one Mg atom on free-standing monolayer 1H-MoSe2 with a vacancy of one Mo and three of its Se neighbours (cut from the upper face)
functional: r2SCAN+rVV10
remark: not checked against measurements; leaving the opening costs more
permeation barrier through the sheet from the upper side, relative to the adsorption site where the atom lands: 0.31 eV
penetration barrier from below, relative to the landing site: 0.08 eV

single Ga adatom on suspended single-layer 1H-MoS2 in which one vertical S pair is replaced by O
functional: r2SCAN+rVV10
remark: not checked against measurements
E_b for penetration through the sheet, from the landing site: 4.95 eV

single S atom on free-standing single-layer 1H-WSe2 with a monovacancy in the upper Se plane
functional: RPBE-D3(0) on r2SCAN+rVV10 geometries
remark: r2SCAN+rVV10 missed the one such barrier measured; bonds of the sheet break open; the atom probably desorbs more easily than it passes; partly strain, at r2SCAN+rVV10's lattice constant
E_b (from above, from the landing site): 6.70 eV
barrier to pass through the sheet from where it lands, from below: 2.33 eV

one Zr atom on suspended single-layer 1H-MoSe2 with a vacancy cluster of one Mo plus three nearest-neighbour Se atoms, cut from the top face
functional: RPBE on r2SCAN+rVV10 geometries
remark: not checked against measurements; leaving the opening costs more
permeation barrier through the sheet from the upper side, relative to the adsorption site where the atom lands: 1.38 eV
penetration barrier from below, relative to the landing site: 1.38 eV

one F atom on free-standing monolayer 1H-WS2 lacking two S atoms, one from each face and as near each other as possible
functional: rev-vdW-DF2 on r2SCAN+rVV10 geometries
remark: r2SCAN+rVV10 missed the one such barrier measured; bonds of the sheet break open; only between two bound sites, not for getting free; partly strain, at r2SCAN+rVV10's lattice constant
ΔE‡ for passage through the sheet (from the landing site): 3.26 eV

one O atom on free-standing graphene with a four-atom hole (one C and its three neighbours) whose 6 rim atoms each carry one H
functional: r2SCAN+rVV10
remark: r2SCAN+rVV10 missed the one such barrier measured; only between two bound sites, not for getting free
ΔE‡ for passage through the sheet (from the landing site): 2.83 eV

single Cl atom on free-standing single-layer 1H-MoS2 with a monovacancy in the upper S plane
functional: rev-vdW-DF2 on r2SCAN+rVV10 geometries
remark: r2SCAN+rVV10 missed the one such barrier measured; bonds of the sheet break open; new bonds form within the sheet; the guest pulls one of the sheet's atoms from its place; the atom probably desorbs more easily than it passes; partly strain, at r2SCAN+rVV10's lattice constant
E_b (from above, from the landing site): 6.46 eV
barrier to pass through the sheet from where it lands, from below: 4.32 eV

one P atom on free-standing monolayer h-BN with a four-atom hole (one N and its three neighbours) whose 6 rim atoms are replaced by O
functional: rev-vdW-DF2 on r2SCAN+rVV10 geometries
remark: r2SCAN+rVV10 missed the one such barrier measured; the atom probably desorbs more easily than it passes; assumes that the spin changes freely; partly strain, at r2SCAN+rVV10's lattice constant
ΔE‡ for passage through the sheet (from the landing site): 1.82 eV

one Se atom on free-standing monolayer 1H-WSe2 with two Se vacancies, one in each face and as close as they can be
functional: r2SCAN+rVV10
remark: r2SCAN+rVV10 missed the one such barrier measured; bonds of the sheet break open; only between two bound sites, not for getting free; assumes that the spin changes freely; leaving the opening costs more; changing places with one of the sheet's atoms may be far easier
ΔE‡ for passage through the sheet (from the landing site): 2.66 eV

V adatom on free-standing 1L 1H-TaS2 with one top-face S atom exchanged for O
functional: RPBE on rev-vdW-DF2 geometries
remark: not checked against measurements
permeation barrier through the sheet from the upper side, relative to the adsorption site where the atom lands: 2.73 eV
penetration barrier from below, relative to the landing site: 2.57 eV

one Re atom on free-standing graphene with a divacancy rebuilt as three pentagons and three heptagons
functional: HSE06+rVV10 on r2SCAN+rVV10 geometries
remark: not checked against measurements
E_b for penetration through the sheet, from the landing site: 1.76 eV

one C atom on free-standing graphene with a V2 defect
functional: r2SCAN+rVV10
remark: r2SCAN+rVV10 missed the one such barrier measured; a lower site may be missing; the atom falls into the opening, which then holds it; leaving the opening costs more; changing places with one of the sheet's atoms may be far easier
ΔE‡ for passage through the sheet (from the landing site): 0.00 eV